orthorhombic CuNiF₄ in No. 65 | r2SCAN+U | electron DOS mass m_de 1.3 m_0 | N_c at room temperature 3.9e+19 per cm³ | energy of the opposite-spin conduction band minimum above the CBM 2.61 eV | hole effective mass m_p* 4.8 m_0 | m_h* (DOS) 7.4 m_0 | N_v at room temperature 5.1e+20 per cm³
KBe2GaF8 in C2/m | r2SCAN meta-GGA | electron DOS mass m_de 0.75 m_0 | N_c at room temperature 1.6e+19 per cm³ | energy of the next conduction band above the lowest one 2.49 eV | hole effective mass m_p* 12 m_0 | m_h* (DOS) 17 m_0 | N_v at room temperature 1.8e+21 per cm³
La4CoSnSb in Cmcm | r2SCAN meta-GGA | avg. Im ε_inter for λ from 800 to 2500 nm 22
triclinic Zr₆RuN in No. 2 | r2SCAN meta-GGA | ε′(633 nm) 3.1 | imaginary part of the dielectric constant at a wavelength of 633 nm 24